Computed values

According to r2SCAN meta-GGA, HfInNiPt(110) in F4̄3m, No. 216 (11.3 Å thick film) has a work function Φ of 4.3 eV. At the r2SCAN meta-GGA level, a slab cut parallel to the (112̄0) plane of CaIrLa₂ (ca. 8 Å thick, in the ordered crystal's own setting, outermost Ca sites occupied by Y) shows a work function Φ of 2.9 eV. At the r2SCAN+rVV10 level, CMn₂Sc₂Si₂(100) in I4/mmm, No. 139 (7.5 Å thick film) shows a work function Φ of 3.8 eV. At the r2SCAN+D3(BJ) level, AlSiSrZn₂(100) in I4mm, No. 107 (8.5 Å thick film) shows a work function Φ of 3.6 eV.